First-principles data

According to GGA-PBEsol, V3MoSe8 [C2/m] has a volume of 18.5 Å³ per atom.